Simulation summary

* Rh3Al5 (P4mm), at the lattice parameters of Ag3Al5: HISS theoretical bandgap 0.00 eV
* HfIrAu2 (P4/mmm): r²SCAN theoretical bandgap 0.00 eV
* Na2HfWO6 (R-3): HSE theoretical bandgap 3.89 eV
* Ta3Al5 (Cmmm): HSE theoretical bandgap 0.00 eV
* Co2AlSi (Fm-3m), (110) biaxial strain, ε = +0.8%: vdW-DF2 theoretical bandgap 0.00 eV
* cadmium(II) selenide (P42/mnm), at the lattice parameters of CdS: Hartree-Fock theoretical bandgap 8.18 eV; vs measured: unstrained CdSe (phase not stated): band gap = 1.74 eV (bulk material)
* AgNCO (R-3), at a pressure of 4 GPa: r²SCAN theoretical bandgap 3.34 eV
* Ca2ZrFeO6 (Fm-3m): LDA+U theoretical bandgap 0.00 eV